Calculated properties

compound; space group; case; theory; remark; result
Cd2ZnBe3Se3Te3(10-10) surface; P31m; 18.3 Å film; TM; -; ionization potential 5.37 eV
AuMgCa2; P4/mmm; -; r²SCAN+SOC; -; mean Fermi velocity 5.109 10⁵ m/s
ordered In0.5Al0.5As0.25Sb0.75; Pm; -; r2SCAN; -; "lattice constant a 7.210 Å; lattice constant b 4.391 Å; lattice constant c 7.656 Å"
Ga6Zn6Mn; C2/m; -; PBEsol+DMFT; -; "largest lasting moment of a d shell in the paramagnet 2.420 μB; largest instantaneous moment of a d shell 2.867 μB"
Zn3AuMg4(10-10) surface; R-3m; 4.0 Å film; HSE03; -; calculated band gap 0.00 eV
Zr2S; Cmcm; -; PBEsol; -; volume 19.7 Å³/atom
ScRhCoIn; F-43m; (110) surface, 8.8 Å film; PBEsol; -; surface energy 1.73 J/m2
Rh3W; P63/mmc; Mo-for-W substitution, 1 in 6; PBEsol; -; substitution energy 0.11 eV
Zn7Ta6(10-11) surface; R-3m; 4.3 Å film; HSE06; -; calculated band gap 0.00 eV
WRh2Cu; I4/mmm; -; HSE06; doubtful: it includes the strain energy of another functional's geometry; formation energy -0.21 eV/atom
Pb4SnSeTe4; I4mm; (110) surface, 12.7 Å film; r2SCAN; -; electron affinity 3.50 eV
ScMnRh2; Fm-3m; -; PBEsol; -; "density of states within about 0.2 eV of the Fermi level 0.457 states/eV per atom; mean Fermi velocity 2.799 10⁵ m/s; spin polarisation near the Fermi level 54.56 %; shear modulus (Hill average) 73.02 GPa; Young's modulus (Hill average) 192.0 GPa; elastic constant C11 255.6 GPa"
Ga4Ir2Sc3(100) surface; C2/m; 8.5 Å film; r2SCAN; -; "mean distance to the nearest neighbour 2.610 Å; distance between the film's outermost nuclei 8.020 Å; shortest distance between two atoms 2.481 Å"
ZnAuGe; F-43m; -; PBEsol; -; volume 18.5 Å³/atom
NbZr3C2N2(11-20) surface; P-6m2; 4.8 Å film; PBEsol; -; surface energy 3.14 J/m2
ordered ZrSb0.5As0.25P0.25; P-3m1; -; OFR2; -; density of states within about 0.4 eV of the Fermi level 0.333 states/eV per atom